First-principles data

| Crystal | Symmetry | Case | Theory | Remark | Highest-frequency Γ mode without LO–TO splitting [cm-1] |
|---|---|---|---|---|---|
| Sr2TiSnO6 | No. 87 | - | r2SCAN meta-GGA | without LO-TO splitting | 806 |
| BaScZn2Ge2 | No. 164 | - | DFT (PBEsol) | without LO-TO splitting | 230 |
| LaRu2SiAs | I4mm | +0.5% biaxial strain in the (001) plane | DFT (PBEsol) | without LO-TO splitting | 373 |
| BaSrHf3O8 | No. 8 | - | r2SCAN meta-GGA | without LO-TO splitting | 663 |
| B8 aluminium phosphide | - | 2 GPa | DFT (PBEsol) | without LO-TO splitting | 444 |
| LaAgOSe | P4/nmm | - | DFT (PBEsol) | without LO-TO splitting | 428 |
| YSc2GaN4 | No. 6 | - | HSE06 hybrid DFT | without LO-TO splitting | 675 |
| RaAlInTe4 | No. 23 | -2.4% axial strain in the [100] direction | DFT (PBEsol) | without LO-TO splitting | 304 |